{"compound": "CaFCl", "space_group": "P4/nmm", "system": "-0.75% biaxial strain in the (001) plane", "method": "DFT-LDA", "min. optical phonon freq. at Γ (imag. as negative) [cm-1]": 155.1, "average high-frequency dielectric constant": 3.262, "orientationally averaged refractive index in the long-wavelength limit": 1.806, "optical birefringence (extraordinary minus ordinary)": -0.034, "experiment": "unstrained CaFCl (rorisite, P4/nmm): refractive index = 1.635 (at 589 nm, along c)"}